When atomic fluorine on the bare Rh(111) surface (coverage 1.01 per nm²) is calculated with r2SCAN+rVV10, the shortest F-Rh bond length between adsorbate and surface is 2.21 Å.